First-principles data

Formula  Symmetry  System  Functional  Remark  Mean atomic volume [Å³ per atom]
InNaO  P4/mmm  -1.2% biaxial strain in the (001) plane  DFT-LDA  -  15
ZrHfPb2O6  #123  at 5 GPa  PET-OMat-S (machine-learned potential)  -  14
Ru2Cl5Br  #38  -1.5% biaxial strain in the (001) plane  rev-vdW-DF2  -  22
ReMo2ZrS8  #156  +1.2% biaxial strain in the (0001) plane  GFN1-xTB (tight binding)  doubtful: it relaxed to a cell whose proportions differ from the given one's by over 8%  19
AlB2N3  Cm  -1.2% biaxial strain in the (001) plane  rev-vdW-DF2  -  9
Al2BiLaO6  #125  -  vdW-DF-cx  -  11
Ir4Eu2Mg17  #121  -  PBE+U  -  22
Ga2NP  R3m  -  DFT (PBEsol)  -  16
AlIn4P5  #8  -2.25% uniaxial strain along [010]  PET-MAD-S 1.6 (machine-learned potential)  -  24
ZnMg2O3  #164  -3.6% uniaxial strain along [0001]  RPBE+D4  -  9
elpasolite YNaCs2F6  -  -  DFT (PBE)  -  19
C15 Al2Sc  #227  at 3 GPa  DFT (PBEsol)  -  17